Computed values

| Formula | System | Theory | Remark | Result |
|---|---|---|---|---|
| oxidative addition [Rh(Me-amd)(CO)₂] + NH₃ → [RhH(Me-amd)(NH₂)(CO)₂] in the gas phase | Me-amd: N,N'-dimethylacetamidinate | ωB97M-V//ωB97X-D3(BJ) | this method missed its lab check on transition metals' reaction enthalpies; a species has a lower, rearranged form | enthalpy of reaction at 298 K 106.8 kJ mol⁻¹; ΔG of reaction at 100 °C and 1 bar 166.0 kJ mol⁻¹; ΔG of reaction at 200 °C and 1 bar 181.7 kJ mol⁻¹; ΔG of reaction at 300 °C and 1 bar 197.1 kJ mol⁻¹; ΔG of reaction at 400 °C and 1 bar 212.3 kJ mol⁻¹ |
| gas-phase reaction WOCl2 → WOCl + Cl | - | RPBE//PBE0-D3(BJ) | a ground state's spin is unsure | reaction enthalpy at 298 K 431.7 kJ mol⁻¹ |
| gas-phase reaction SiH3I → SiH2I + H | - | PBE0-D3(BJ) | not checked against measurements | reaction enthalpy at 298 K 355.2 kJ mol⁻¹; molar reaction entropy at 298 K, 1 bar 126 J/(mol K) |
| ligand redistribution MoO₂Cl₂(g) + Zn(C₂H₅)₂(g) → MoO₂(C₂H₅)Cl(g) + Zn(C₂H₅)Cl(g) | - | PBE0-D3(BJ)//ωB97X-D3(BJ) | not checked against measurements | enthalpy of reaction at 298 K -54.7 kJ mol⁻¹ |
| gas-phase conversion of Ga(C₂H₅)₃ to Ga(C₂H₅)₂(HCOO) via protonolysis by HCOOH with release of C₂H₆ | - | CCSD(T)//ωB97X-D3(BJ) | - | enthalpy of reaction at 298 K -165.8 kJ mol⁻¹ |
| the gas-phase reaction Rh(EtCp)(CO)2 → Rh(EtCp)(CO) + CO | - | ωB97M(2)//PBE0-D3(BJ) | not checked against measurements; a ground state's spin is unsure | reaction enthalpy at 298 K 231.2 kJ mol⁻¹ |
| the gas-phase reaction Zn(NMe2)2 + H2O → Zn(NMe2)(OH) + HNMe2 | - | CCSD(T)//PBE0-D3(BJ) | not checked against measurements | reaction enthalpy at 298 K -18.5 kJ mol⁻¹ |
| gas-phase reaction Ta(NMe2)5 + H2 → TaH(NMe2)4 + HNMe2 | - | ωB97M-V//PBE0-D3(BJ) | not checked against measurements | reaction enthalpy at 298 K 53.8 kJ mol⁻¹; Gibbs energy change on reaction at 298 K and 1 bar 31 kJ mol⁻¹; Gibbs energy change on reaction at 500 K and 1 bar 17 kJ mol⁻¹; Gibbs energy change on reaction at 700 K and 1 bar 5 kJ mol⁻¹ |
| the gas-phase ligand exchange Al(N(CH3)2)3 + Al(CH3)3 → Al(N(CH3)2)2(CH3) + Al(N(CH3)2)(CH3)2 | - | PW6B95-D3(BJ)//ωB97X-D3(BJ) | not checked against measurements | enthalpy of reaction at 298 K -17.6 kJ mol⁻¹ |
| the gas-phase reaction WOI4 → WI4 + O | - | CCSD(T)//PBE0-D3(BJ) | not checked against measurements | reaction enthalpy at 298 K 547.4 kJ mol⁻¹ |
| the gas-phase reaction AlH2(OEt) → AlH + EtOH | - | PBE0-D3(BJ) | not checked against measurements | reaction enthalpy at 298 K 250.4 kJ mol⁻¹; ΔS of reaction at T = 298 K and p = 1 bar 129 J/(mol K) |
| the gas-phase reaction GaH2(hmds) → GaH + SiMe3(NHSiMe3) | hmds: bis(trimethylsilyl)amido | CCSD(T)//PBE0-D3(BJ) | not checked against measurements | reaction enthalpy at 298 K 114.5 kJ mol⁻¹ |